DFT results

crystal & symmetry & case & method & remark & result \\
\hline
the gas-phase reaction AlH(CH3)Br → Al(CH3)Br + H & - & - & r²SCAN+rVV10//PBE0-D3(BJ) & not checked against measurements & reaction enthalpy at 298 K 331.9 kJ mol⁻¹ \\
reaction Co(cyclo[CCHCHCHCH])* → Co* + cyclo[CCHCHCHCH]* on Co/Si-terminated CoSi(100) precovered with 15.4 Si per nm² & - & lateral cell area: 1.17 nm² & optB88-vdW//rev-vdW-DF2 & the same calculation in rev-vdW-DF2 missed its lab check on clean surfaces' barriers; the barrier may be too high, as the path starts above the reactants' lowest state; the saddle has no imaginary mode on a rigid slab; the clean surface's value is doubtful & ΔE_TS relative to the clean surface (gas-phase reference for both) -0.75 eV \\
cubic TiN & Fm-3m & Ag diffusing by the vacancy mechanism, N sublattice, paired with V_N, rich limits at the elemental references or the onset of spontaneous vacancy formation, other compounds not considered & RPBE on r²SCAN geometries & the same calculation in r2SCAN missed its lab check; diffusion in real samples may be far faster & activation energy of diffusion with equilibrium vacancies, Ti-rich 3.11 eV; activation energy of diffusion with equilibrium vacancies, N-rich 4.88 eV \\
m-HfO2 & - & Si_Hf-N_O, charge +2, spin 1/2, on the O site with 3 Hf at a mean 2.08 Å, about C1 symmetry, nucleus: O with 3 Hf at 2.04 to 2.13 Å, 2.66 Å from the atom with the most spin & PBEsol on HSE06 geometries & - & isotropic ¹⁷O hyperfine constant A_iso -2.95 MHz; ¹⁷O anisotropic HFCC A_aniso (A∥ = A_iso + 2A_aniso) -2.35 MHz; ¹⁷O quadrupolar coupling constant C_Q 0.82 MHz; Voronoi atomic spin population ρ 0.014 electrons \\
3C-SiC & - & Ni_Si defect, charge state -1, 3 unpaired electrons, free-carrier scattering neglected, defect concentration 1 × 10²⁰ cm⁻³ & r²SCAN + T-matrix and Boltzmann transport & this method missed its lab check on dopants that give free carriers; the defect's scattering is probably a little low; leaves out scattering by the defect's spin or reorientation; may not be converged in the phonon mesh & lattice thermal conductivity reduction at 300 K 49 %; added lattice thermal resistivity Δ(1/κ_L) at 300 K 1.9 m K/kW \\
hexagonal LiC6 & P6/mmm & - & RPBE & not checked against measurements & ρ₀λ product along a (constant mean free path approximation) 9.28 ×10⁻¹⁶ Ω m²; c-axis ρ₀λ figure of merit in the constant-mean-free-path approximation 55.5 ×10⁻¹⁶ Ω m²; direction-averaged ρ₀λ product (constant mean free path approximation) 12.8 ×10⁻¹⁶ Ω m² \\
vacancy-compensated Sr-doped ZrO2 (monoclinic, P21/c) with 6.25% Sr on cation sites and 3.12% vacancies on O sites & - & cell and ions relaxed to zero stress, single Zr30Sr2O62 SQS cell & HSE06 & not checked against measurements & mean electronic dielectric constant 4.39 \\
SiO2(0001) (α-quartz) with a surface hydroxyl density of 9.7 nm⁻² in the form of geminal silanols & - & etch step (*O)2Si(OH)2 + H2O(g) → (*O)Si(OH)3 + *OH (H2O breaking the Si-O back bond), A = 1.44 nm² per surface cell & ωB97M-V//r²SCAN+rVV10 with a CCSD(T) cluster correction & not checked against measurements & adsorption energy of the unreacted molecule (negative = exothermic) -0.44 eV; ΔE_rxn (separated reactants → product) 0.32 eV \\
Cu self-diffusion along the coincidence interface of Cu(111) with N-terminated TiN(111) & - & commensurate 4:3 interface supercell, rotated 30°, TiN strained -2.4%/-2.4% & r2SCAN & this method missed its lab check; an idealized interface; may depend on the cell's width & VFE of Cu 0.29 eV; E_f(Cu_i) 2.53 eV \\
gas-phase dissociation Si(NMe2)(OH) → Si(OH) + NMe2 & - & - & ωB97M-V//ωB97X-D3(BJ) & not checked against measurements & D_0 4.04 eV \\
carbon at the coincidence-lattice interface between Cu(111) and the N-terminated (000-1) face of wurtzite-structure AlN & - & 0.72 nm² of interface per solute atom, surface cell ratio 13:9, relative rotation 13.9°, residual AlN strain -2.2% / -2.2% & PBEsol & the same calculation in r2SCAN missed its lab check; an idealized interface, with no sites tried inside the AlN; the conductor would break within itself first; the fracture surfaces are metastable; includes a transfer of charge that parted faces wouldn't have & effect of solute on work of separation, per solute atom, Rice-Wang (positive = cohesion-enhancing, negative = embrittling), AlN-side fracture surface carrying the solute -4.52 eV \\
pristine Mo(110) & - & C atom (bonded to 2 C and N, and to Mo of the surface; C-C 1.41 to 1.45 Å, C-N 1.43 Å, C-surface Mo 2.47 Å) of intact adsorbed benzotriazole, surface coverage 0.89 nm⁻² & r²SCAN on r²SCAN+rVV10 geometries & - & initial-state Bader charge of C (no core hole) 0.17 e; atoms-in-molecules (AIM) charge on C with the core vacancy present and its charge counted -0.88 e; adsorbate Bader electron gain in the core-hole state (overstates charge transfer) 0.89 \\
bare NiSi (010) substrate (Pnma axes, b < a, c) & - & surface Si atom (bonded to 4 Ni and Si, and to O of the adsorbate; 0.1 Å below the adsorbate-free surface's top heavy atom) beside reacted Cr(CO)6 (split into C5CrO5 (on Ni and Si) and CO (on Ni)), surface coverage 0.89 nm⁻² & r²SCAN on r²SCAN+rVV10 geometries & the thin slab distorts; the surface is metastable, as it has a lower form; other products may be lower & initial-state Bader charge of Si (no core hole) 0.74 e; atoms-in-molecules (AIM) charge on Si with the core vacancy present and its charge counted 0.03 e \\
the gas-phase ion-pair formation e⁻ + WPhCl5 → WPhCl4⁺ + Cl⁻ + e⁻ & - & - & ωB97M-V//ωB97X-D3(BJ) & not checked against measurements & thermochemical threshold E_th(0 K) 6.10 eV \\
Si(100)-(2×1), with one F on each dimer atom & - & etch step (*Ge)(*Si)(*SiF)SiF + HF(g) → (*Si)(*SiF)SiF2 + *GeH (HF breaking the Si-Ge back bond; Ge in place of one of the site's Si neighbours), 1.18 nm² cell & transition-state theory on HSE06-D3(BJ)//r²SCAN+rVV10 & r2SCAN+rVV10 missed its lab check on barriers & log₁₀ of the barrier-crossing rate (s⁻¹ per free site) from the gas phase at 25 °C and 1 Torr -17.7; log₁₀ of the barrier-crossing rate (s⁻¹ per free site) from the gas phase at 250 °C and 1 Torr -8.9; log₁₀ of the barrier-crossing rate (s⁻¹ per free site) from the gas phase at 600 °C and 1 Torr -4.0; log10 of the rate constant in s⁻¹ for reaction from the adsorbed state at 25 °C -12.9; log10 of the rate constant in s⁻¹ for reaction from the adsorbed state at 250 °C -2.2; log10 of the rate constant in s⁻¹ for reaction from the adsorbed state at 600 °C 3.5 \\
SiF* on mixed Ru/Si-terminated RuSi(110) (CsCl structure) & - & - & r²SCAN+rVV10//rev-vdW-DF2 & the same calculation in rev-vdW-DF2 missed its lab check & E_form (ref. HF(g), SiH4(g), H2(g)) -1.87 eV \\